DFT results

Cd3Y in Fm-3m, No. 225, crystal structure from r2SCAN / r2SCAN + spin-orbit coupling / resistivity–mean free path product, constant-λ approximation: 15.5 ×10⁻¹⁶ Ω m²
CuBaN in C2/c, No. 15, relaxed using the r2SCAN functional, b the shortest axis and a the longest / r2SCAN + spin-orbit coupling (remark: its Fermi surface is small, so slight doping could change this greatly; it has a gap, or nearly one, in some functional, so may be no metal) / constant-mean-free-path ρλ (harmonic mean over the three principal axes): 1220 ×10⁻¹⁶ Ω m²
SrRu2As2 in I4/mmm, r2SCAN structure / DFT-HSE06 / ρ₀λ product along a (constant mean free path approximation): 25.2 ×10⁻¹⁶ Ω m² / (ρ₀λ)_c, constant mean free path: 23.4 ×10⁻¹⁶ Ω m² / constant-mean-free-path ρλ (harmonic mean over the three principal axes): 24.6 ×10⁻¹⁶ Ω m²
CuYSi in P63/mmc, No. 194, crystal structure from r2SCAN / DFT-PBEsol / ρ₀λ product along a (constant mean free path approximation): 19.7 ×10⁻¹⁶ Ω m² / (ρ₀λ)_c, constant mean free path: 26.5 ×10⁻¹⁶ Ω m² / constant-mean-free-path ρλ (harmonic mean over the three principal axes): 21.5 ×10⁻¹⁶ Ω m²